1. KBiSn2O6 in P4mm: r2SCAN (remark: doubtful) hole effective mass (harmonic mean over directions) 1.863 m₀
2. Tl2In3P3S3 in Pm, No. 6: PBEsol (remark: doubtful: the gap is so narrow that the bands may be inverted) hole effective mass (harmonic mean over directions) 0.565 m₀
3. calcium aluminum telluride (CaAl2Te4) in I422, No. 97: HSE06 (remark: doubtful) hole effective mass (harmonic mean over directions) 0.299 m₀
4. magnesium cadmium zinc oxide (MgCd2Zn3O6) in P3m1, No. 156: r²SCAN+D3(BJ)-ATM hole effective mass (harmonic mean over directions) 0.581 m₀
5. ordered AlAs0.625Sb0.375 in R3m, No. 160: optB88-vdW hole effective mass (harmonic mean over directions) 0.289 m₀
6. CuLu3Sb2Te2 in P-4m2, No. 115: r2SCAN hole effective mass (harmonic mean over directions) 0.947 m₀
7. YInOSe2 in P4/nmm, No. 129: PBEsol (remark: doubtful) hole effective mass (harmonic mean over directions) 0.445 m₀
8. MgZnCd2Te3Se in Cm, No. 8: r2SCAN hole effective mass (harmonic mean over directions) 0.298 m₀, Γ-point frequency of the computational cell's topmost phonon branch 289.1 cm^-1, excess enthalpy over a mechanical mixture of Cm MgZnCd2Te4 and Cm MgZnCd2Se4 12.61 meV atom⁻¹